Calculated properties

Calculations on the Zr-Sn-Bi compound Zr10Sn3Bi3 [P-62m, No. 189] with r²SCAN yield an unscreened free-carrier plasma energy ħω_p of 2.35 eV, a minimum unscreened plasma energy over polarizations of 1.33 eV, a first (lowest) plasmon energy of 17.01 eV, an opaque-surface solar absorptance α_sol of 48 %, a daylight transmission at 10 nm thickness of 25 % and a width of the energy range where the principal components of Re ε differ in sign of 0.00 eV. Calculations on the strontium zirconium titanium oxide Sr5ZrTi4O15 [Cmmm, No. 65] with r²SCAN yield a minimum Ti–O interatomic distance of 1.93 Å, a minimum Zr–O interatomic distance of 1.99 Å and a minimum Sr–O interatomic distance of 2.69 Å. With r²SCAN, we obtain for WPdPt4 [Pmmm] an unscreened free-carrier plasma energy ħω_p of 5.35 eV, a minimum unscreened plasma energy over polarizations of 3.26 eV, a plasmonic quality factor −ε_1/ε_2 at 633 nm of 0.24, an opaque-surface solar absorptance α_sol of 30 %, a daylight transmission at 10 nm thickness of 11 % and a width of the energy range where the principal components of Re ε differ in sign of 0.00 eV. With r²SCAN, we obtain for the Eu-Zn compound EuZn5 [P6/mmm, No. 191] a bulk modulus B_0 of 72 GPa.